Computed values

formula	case	functional	remark	closest Mn-N separation at the solute atom [Å]	closest Mn-Si separation at the solute atom [Å]	closest Mn-Mo separation at the solute atom [Å]	QTAIM charge of the Mn solute [e]	on-site moment of the Mn solute by Hirshfeld population analysis [Bohr magnetons]	Voronoi atomic volume of segregated Mn [Å³]
Si-site Mn at the commensurate tetragonal MoSi2(110)/TiN(111) heterointerface, N-terminated on the TiN side	most stable site, one solute atom per 0.71 nm², matched at 4:9 surface cells, rotated by 0.1°, TiN strained by 0.9% and 0.6%	r²SCAN	an idealized interface, with no sites tried inside the TiN	1.98	2.39	2.72	0.93	3.35	12.9